Simulation summary

We ran PBEsol on r²SCAN+rVV10 geometries on an unsupported 6-cation-layer slab model of the (0001) surface of α-Ga2O3 (corundum, R-3c) (orientation given for a 5.0 × 5.0 × 13.4 Å bulk cell, each surface carrying 1 adsorbed H2O per 22 Å²) (remark: not checked against measurements) and found that its energy relative to the bulk β (C2/m) phase and free H2O at 0 K is 94.8 meV per cation and its energy of the crystal that it was cut from relative to the bulk β (C2/m) phase is 24.7 meV per cation.